{"formula": "a free-standing (111) film of 5 cation layers cut from non-polar orthorhombic (Pbcn) Hf0.5Zr0.5O2", "case": "indexed on a 4.9 × 5.7 × 5.2 Å cell, Hf and Zr in alternate planes, with 1 HF taken up on each face per 48 Å² cell", "xc": "LDA on r2SCAN+rVV10 geometries", "remark": "not checked against measurements; it may have no barrier to the lower form; sensitive to the arrangement of H; only metastable", "vacuum-level difference ΔE_vac between the two sides (absolute value) [eV]": 0.08}